gaseous SiH3N(C(CH3)(NCH3))(CH3); PBE0-D3(BJ); dipole moment: 3.12 D; HOMO energy: -6.31 eV; calculated HOMO-LUMO gap: 5.96 eV; zero-point energy: 412.2 kJ/mol; standard entropy at 298 K: 409 J/(mol K)
neutral F atom interacting with a neutral Ar atom in vacuum, lowest electronic state found, positive if the Ar end is positive; scalar-relativistic r2SCAN; dipole moment (0.35 Å apart): 2.30 D; dipole moment (0.4 Å apart): 0.17 D; dipole moment (0.45 Å apart): -1.86 D; dipole moment (0.5 Å apart): 0.57 D; dipole moment (0.6 Å apart): 0.15 D; dipole moment (0.7 Å apart): -0.72 D
gaseous SiCl3(CH2CH2CH3); ωB97X-D3(BJ); dipole moment: 2.25 D
gaseous MoF2Cl4, name: tetrachlorodifluoromolybdenum; ωB97M-V without VV10//ωB97X-D3(BJ); dipole moment: 0.01 D
an isolated pair of neutral Ca and W atoms, lowest electronic state found, positive if the W end is positive; scalar-relativistic r2SCAN; dipole moment (0.3 Å apart): -2.72 D; dipole moment (0.35 Å apart): -1.18 D; dipole moment (0.4 Å apart): -0.90 D; dipole moment (0.45 Å apart): -1.15 D; dipole moment (0.5 Å apart): -1.28 D; dipole moment (0.6 Å apart): -0.96 D
gaseous GeEtCl2, name: dichloro(ethyl)germanium; ωB97M-V without VV10//ωB97X-D3(BJ); dipole moment: 2.98 D
gaseous GaFBr2, name: dibromofluorogallium; ωB97M-V without VV10//ωB97X-D3(BJ); dipole moment: 1.24 D
gaseous CCl2BrI, name: bromodichloroiodomethane; ωB97M-V without VV10//ωB97X-D3(BJ); dipole moment: 0.44 D
gaseous ScCl3; ωB97X-D3(BJ); dipole moment: 0.01 D
neutral V atom interacting with a neutral Au atom in vacuum, lowest electronic state found, positive if the Au end is positive; scalar-relativistic r2SCAN; dipole moment (0.7 Å apart): -3.05 D; dipole moment (0.8 Å apart): -2.73 D; dipole moment (0.9 Å apart): -2.80 D; dipole moment (1 Å apart): -3.06 D; dipole moment (1.1 Å apart): -3.34 D; dipole moment (1.2 Å apart): -3.56 D
gaseous AlMe2(OEt), name: ethoxodimethylaluminium; ωB97M-V without VV10//ωB97X-D3(BJ); dipole moment: 0.94 D
gaseous Pd(mmp)2, mmp: 1-methoxy-2-methyl-2-propoxo; PBE0-D3(BJ); dipole moment: 1.08 D; HOMO energy: -5.47 eV; calculated HOMO-LUMO gap: 4.35 eV; zero-point energy: 838.4 kJ/mol; standard entropy at 298 K: 565 J/(mol K); harmonic wavenumber of the strongest infrared band: 990 cm-1